[r2SCAN+U] MgZnV4O10 (Amm2): average on-site force constant of Mg = 156 N/m, average on-site force constant of Zn = 132 N/m, average on-site force constant of V = 575 N/m, average on-site force constant of O = 247 N/m
[HSE] MgZnO2 (P3m1): optical dielectric constant = 3.19, refractive index = 1.79, linear birefringence = 0.001, below-bandgap Fresnel reflectance = 0.080, clamped-ion polarisability = 4.76 Å³ per formula unit
[r²SCAN] CuBe2GaSe4 (I-42m): average vibrational frequency of the copper atoms = 133 cm⁻¹, average vibrational frequency of the beryllium atoms = 437 cm⁻¹, average vibrational frequency of the gallium atoms = 184 cm⁻¹, average vibrational frequency of the selenium atoms = 169 cm⁻¹
[r²SCAN] RbYbO2 (R-3m): Yb–O nearest-neighbor distance = 2.27 Å, Rb–O nearest-neighbor distance = 2.89 Å
[r2SCAN+SOC] MgCd2ZnO4 (Imma), free carriers (electrons) (remark: The undoped crystal's own electrons and holes change the coefficient by 10 μV/K or more up to 10¹⁸ per cm³ at 900 K, and the second set's often at heavier doping and lower temperature too. Those values hang on the gap, and on giving electrons and holes the same relaxation time. r2SCAN usually makes a gap too narrow. HSE06 gives these bands a gap of 1.92 eV): thermopower S with 1e+18 carriers/cm³ at 300 K = -292 uV/K, thermopower S with 1e+19 carriers/cm³ at 300 K = -120 uV/K, thermopower S with 1e+20 carriers/cm³ at 300 K = -31 uV/K
[r2SCAN+SOC] 3R-CaSi2 (R-3m) (remark: The undoped crystal's own electrons and holes change the coefficient by 10 μV/K or more up to 10²⁰ per cm³ at 300 K, up to 10²¹ at 600 K and up to 10²¹ at 900 K, and the second set's often at heavier doping and lower temperature too. Those values, of which some even have their sign reversed, hang on the overlap, and on giving electrons and holes the same relaxation time. r2SCAN can close a real gap): undoped Seebeck coefficient at 300 K in the density-of-states scattering model = 35 uV/K, undoped Seebeck coefficient at 600 K in the density-of-states scattering model = 70 uV/K, undoped Seebeck coefficient at 900 K in the density-of-states scattering model = 70 uV/K
[r²SCAN] magnesium orthogermanate (Imma): ωLO,max = 797 cm⁻¹
[r2SCAN+SOC] Cu2ZrTeS2 (C2/m) (remark: The undoped crystal's own electrons and holes change the coefficient by 10 μV/K or more up to 10¹⁹ per cm³ at 600 K and up to 10¹⁹ at 900 K, and the second set's often at heavier doping and lower temperature too. Those values hang on the gap, and on giving electrons and holes the same relaxation time. r2SCAN usually makes a gap too narrow. HSE06 gives these bands a gap of 0.65 eV): electrical conductivity per relaxation time σ/τ of the undoped material at 300 K = 0.017 ×10¹⁸ per Ω m s, electrical conductivity per relaxation time σ/τ of the undoped material at 600 K = 0.52 ×10¹⁸ per Ω m s, electrical conductivity per relaxation time σ/τ of the undoped material at 900 K = 2.0 ×10¹⁸ per Ω m s